Calculated properties

r2SCAN+rVV10 predicts that hexagonal cadmium selenide (10-10) on a barium peroxide (110) substrate has a separation work of 0.483 J m⁻², a shortest film–substrate distance of 2.26 Å and an interface dipole potential step ΔV of 1.86 eV.